DFT results

compound, space group, system, method, lowest optical phonon at the zone centre (negative if imaginary) [cm⁻¹]
tetragonal Fr2BaCl4, #139, at the lattice parameters of Fr2PbCl4, r2SCAN meta-GGA, -39.12
tetragonal CdMgPt2Al, #119, -, optPBE-vdW, 68.65